gaseous C3F8 (name: octafluoropropane) was studied in B2GP-PLYP-D3(BJ)//ωB97X-D3(BJ), where its vertical ionization potential equals 13.52 eV and its adiabatic ionization potential equals 12.30 eV.
gaseous SnH2(NH2) (name: amidodihydridotin) was studied in B2GP-PLYP-D3(BJ)//ωB97X-D3(BJ) (remark: not checked against measurements), where its vertical ionization potential equals 7.70 eV, its adiabatic ionization potential equals 6.88 eV, its vertical electron affinity equals 1.06 eV, its adiabatic electron affinity (AEA) equals 1.74 eV and its vertical detachment energy of the anion equals 2.40 eV.